Computed values

Compound, Case, Method, Remark, Result
"freestanding (100)-oriented HfO2 thin film 6 cation layers thick, cut from the ferroelectric orthorhombic Pca2_1 phase", "polar axis c, 1×2 cell, bare, doped with 1 La for Hf and 1 F for O per 51 Å² cell, dopants in the middle layers", r²SCAN+rVV10, not checked against measurements, ECN_av(La) 6.8; average length of the bonds formed by lanthanum 2.378 Å; average Bader charge of La 2.17 e; ⟨N_cat⟩ of F 3; average length of the bonds formed by fluorine 2.270 Å; average Bader charge of F -0.79 e
free-standing (101) slab of tetragonal (P42/nmc) ZrO2 with 6 cation layers, "indexed on a 3.6 × 3.6 × 5.2 Å cell, with 2 H2O taken up on each face, doped with 2 La for Zr and 1 O vacancy per 45 Å² cell, dopants in the second cation layer", r²SCAN+rVV10, not checked against measurements; includes a lasting rearrangement of the host, ECN_av(La) 7.7; average length of the bonds formed by lanthanum 2.439 Å; average Bader charge of La 2.14 e; minimum distance between lanthanum atoms 3.60 Å; shortest La–vacancy distance d(La–V_O) 3.98 Å; average change in the vectors between bonded atoms far from any dopant 0.02 Å